r2SCAN+rVV10 gives the reaction P=O + HCl → P(Cl)-OH of one molecule with one P=O bond in P-doped silica glass (PSG, atomic P/Si = 1/8, Si₃₂P₄O₇₄ supercell) (at one 1.45 Å bond picked as typical, with the attacked P bonded to O at 1.45, O at 1.57, O at 1.58 and O at 1.58 Å, and the double bond's O to 1 P, in the product) (remark: the glass is a bond-switching model) a distance from the attacked P to the double bond's O of 1.62 Å, a distance from the attacked P to the molecule's Cl of 2.06 Å, a distance from the molecule's Cl to the transferred H of 2.36 Å and a distance from the double bond's O to the transferred H of 0.98 Å.